DFT results

formula & case & functional & remark & quadrupole coupling C_Q of ⁶⁷Zn [MHz] \\
\hline
reduced-density amorphous InGaZnO4 (ρ = 5.53 g cm⁻³) & Zn atom (bonded to 4 O; 3.38 Å from the defect) at an O vacancy holding one H (charge +1; as H on metal; the missing O was bonded to 2 In and 1 Zn; nearest metals In at 2.1 Å, In at 2.1 Å, Zn at 2.7 Å, Zn at 3.6 Å and Zn at 3.6 Å) & LAK on r2SCAN geometries & such values missed their lab check; a learned potential made the glass & -20.3 \\